First-principles data

Calculations on one impact of a neutral 75 eV Ar atom on bare Si(100), with buckled dimers (p(2×2)) (incident along the normal, aimed at a point 0.1 Å from the highest Si atom, on a line that passes 0.10 Å from Si at the top and 1.82 Å from Si 1.4 Å below the top, slab at 0 K, at the moment of the greatest force on the projectile) with RPBE on r²SCAN geometries (remark: not checked against measurements; one trajectory, not a mean) yield a potential energy (relative to the slab at rest and the projectile far away) of 30.29 eV. Calculations on the reaction Ru(chd)(CO)3* → Ru(CO)3* + chd* on Ru(10-11) (chd: 1,3-cyclohexadiene) with rev-vdW-DF2 (remark: this method missed its lab check; the saddle has no imaginary mode on a rigid slab; the barrier may be too low, as DFT didn't follow the whole path; an earlier saddle may be higher) yield an activation barrier from the adsorbed reactant of 0.28 eV and an energy of the transition state relative to the gas-phase reactant of -4.20 eV. With CCSD(T)//ωB97X-D3(BJ), we obtain for the gas-phase dissociative electron attachment e⁻ + TiCl3(NH3) → TiCl2(NH3)⁻ + Cl (remark: not checked against measurements; some of this molecule's thresholds have a large triples correction; a ground state's spin is unsure) a thermochemical threshold energy at 0 K of 4.08 eV. Calculations on CH2CH on Ir(111) with 7.8 preadsorbed CH per nm² (cell cross-section 1.03 nm^2) with rev-vdW-DF2 yield a shortest bond from adsorbate C to surface Ir of 2.08 Å, a C-H bond length within the adsorbate of 1.10 Å and a C-C bond length within the adsorbate of 1.48 Å. With r²SCAN+rVV10, we obtain for a zero-bias junction of FE Hf0.5Zr0.5O2(001) (Pca2_1) with C-terminated TaC(111) on both sides (8 cation planes thick, ordered alloy, rock-salt TaC strained to fit the film, single domain, polarization counted from cubic fluorite, planes counted from the interface that the polarization points away from) (remark: not checked against measurements; an electrode reconstructed; an interface reacted) an out-of-plane polar cation-anion offset in cation plane 2 of 0.30 Å, an out-of-plane polar cation-anion offset in cation plane 3 of 0.32 Å, an out-of-plane polar cation-anion offset in cation plane 4 of 0.32 Å, an out-of-plane polar cation-anion offset in cation plane 5 of 0.33 Å, an out-of-plane polar cation-anion offset in cation plane 6 of 0.33 Å and an out-of-plane polar cation-anion offset in cation plane 7 of 0.33 Å. With rev-vdW-DF2//r²SCAN+rVV10, we obtain for the etch step HBr(g) → Br (on 1 Ti) + H (on 1 N) (HBr splitting its H-Br bond, starting over Ti and N) on bare TiN(100) surface (1.16 nm^2 surface supercell) (remark: not checked against measurements; its electronic state is in doubt) a reaction energy (from the separated reactants to the product) of -1.32 eV. With DFT-HSE06, we obtain for a complex of Mo-site vanadium and a neighboring hydrogen adatom in freestanding single-layer 2H-MoSe2 (remark: the same atoms are lower as another defect; not checked against measurements) a binding energy (positive if they attract) (between neutral defects) of 1.26 eV. With r²SCAN+rVV10, we obtain for tBuCOOH adsorbed on bare Co(0001) (molecular adsorbate, areal density 1.19 nm⁻²) a shortest bond from adsorbate O to surface Co of 2.07 Å, a largest change in C-O bond length on adsorption of -0.051 Å, a largest change in O-H bond length on adsorption of 0.034 Å and a largest change in C-C bond length on adsorption of -0.015 Å. Calculations on the gas-phase dissociative ionization e⁻ + RuBr3 → RuBr2 + Br⁺ + 2 e⁻ with ωB97M-V//ωB97X-D3(BJ) (remark: not checked against measurements) yield a thermochemical threshold energy at 0 K of 13.48 eV. Calculations on a surface Ru atom (bonded to H, 6 Al and 4 Ru, and to C of the adsorbate; level with the adsorbate-free surface's top heavy atom; one of 2 alike) beside intact adsorbed CoCp2 on bare RuAl(110) surface (at a coverage of 1.00/nm²) with r²SCAN+rVV10 (remark: partly dissociated, with a bond stretched by over 18%; at best metastable, as a reacted form is lower) yield a bond length Ru-H of 1.81 Å, a shortest bond length Ru-Al of 2.51 Å, a longest bond length Ru-Al of 2.70 Å, a shortest bond length Ru-Ru of 2.93 Å, a longest bond length Ru-Ru of 3.01 Å and a bond length Ru-C (to the adsorbate) of 2.10 Å. With optB88-vdW//rev-vdW-DF2, we obtain for Mo((CH3)3CN)2(N(CH3)2)2 adsorbed on Mo(110) precovered with 14.3 Zn per nm² (cell cross-section 1.75 nm^2) (remark: the same calculation in rev-vdW-DF2 missed its lab check on clean surfaces; it binds differently on the clean surface) a change in adsorption energy from the clean surface (positive if weaker) of 3.25 eV. Calculations on the capture of a free electron by vapor-phase GaH2(AsH3) with dissociation to GaH2⁻ + AsH3 with CCSD(T)//ωB97X-D3(BJ) (remark: not checked against measurements) yield a thermochemical threshold energy at 0 K of -0.85 eV.